First-principles data

Cd4S2Te3Zn (R3m, No. 160)
functional: PET-OMat-S (machine-learned potential)
bulk modulus: 41 GPa

Si2CO6 (C222), at 2.5 GPa
functional: GGA-PBEsol
mean electron effective mass: 0.55 electron masses